Simulation summary

| compound | symmetry | theory | bulk elastic modulus [GPa] |
|---|---|---|---|
| B2 Cr1 O6 Sn1 | P1̄, #2 | r²SCAN+U | 144 |